{"compound": "non-crystalline In–Ga–Zn oxide with [In]:[Ga]:[Zn] = 3:2:1", "system": "O atom (neighbours Ga at 1.81 Å (which has 4 O), Ga at 1.87 Å (4 O), Ga at 1.99 Å (5 O); 3.29 Å from the defect) at an O vacancy holding one H (charge +1; as H on metal; the missing O was bonded to 2 In and 1 Ga; nearest metals In at 1.9 Å, In at 2.1 Å, Ga at 2.7 Å, Ga at 3.1 Å and Ga at 3.4 Å)", "method": "DFT (r2SCAN)", "remark": "not checked against measurements; a learned potential made the glass; without the cell's charged background, about 0.2 eV higher per unit of positive charge; with the core hole its sign may differ", "initial-state oxygen 1s core-electron binding energy minus its mean value in the film without defects [eV]": 0.09, "initial-state oxygen 1s core-electron binding energy minus that of the same atom without the defect [eV]": -0.24}
{"compound": "non-crystalline In–Ga–Zn oxide with [In]:[Ga]:[Zn] = 1:3:6", "system": "O atom (bonded to 1 Ga and 3 Zn; 3.34 Å from the defect) at an O vacancy (charge +2; the missing O was bonded to 2 Ga and 2 Zn; nearest metals Zn at 2.1 Å, Ga at 2.5 Å, Zn at 2.5 Å, Ga at 3.3 Å and Ga at 3.3 Å)", "method": "DFT (r2SCAN)", "remark": "not checked against measurements; a learned potential made the glass; includes a lasting rearrangement of the glass; without the cell's charged background, about 0.2 eV higher per unit of positive charge; with the core hole its sign may differ", "initial-state oxygen 1s core-electron binding energy minus its mean value in the film without defects [eV]": 0.18, "initial-state oxygen 1s core-electron binding energy minus that of the same atom without the defect [eV]": 0.22}
{"compound": "amorphous In-Ga-O with In:Ga = 1:5", "system": "O atom (bonded to 1 In and 2 Ga; 2.44 Å from the defect) at interstitial H (charge -1; as H on metal; nearest metals Ga at 1.5 Å, Ga at 2.6 Å, Ga at 2.7 Å, In at 2.8 Å and Ga at 3.1 Å)", "method": "DFT (r2SCAN)", "remark": "not checked against measurements; a learned potential made the glass; usually not the lowest form at this charge; includes a lasting rearrangement of the glass; without the cell's charged background, about 0.2 eV higher per unit of positive charge; with the core hole its sign may differ", "initial-state oxygen 1s core-electron binding energy minus its mean value in the film without defects [eV]": -0.04, "initial-state oxygen 1s core-electron binding energy minus that of the same atom without the defect [eV]": 0.00}
{"compound": "amorphous In-Ga-O with In:Ga = 2:1", "system": "O atom (bonded to 3 In and 1 Ga; 3.28 Å from the defect) at an O vacancy with one H 2.6 Å away (charge -1; as H on metal; the missing O was bonded to 2 In and 1 Ga; the metals nearest to the vacant site are In at 1.4 Å, In at 1.9 Å, Ga at 2.2 Å, In at 3.4 Å and In at 3.4 Å)", "method": "DFT (r2SCAN)", "remark": "not checked against measurements; a learned potential made the glass; metals trap two of the electrons, and in HSE06 such forms are almost never as stable as charge +1; without the cell's charged background, about 0.2 eV higher per unit of positive charge; with the core hole its sign may differ", "initial-state oxygen 1s core-electron binding energy minus its mean value in the film without defects [eV]": 0.13, "initial-state oxygen 1s core-electron binding energy minus that of the same atom without the defect [eV]": -0.11}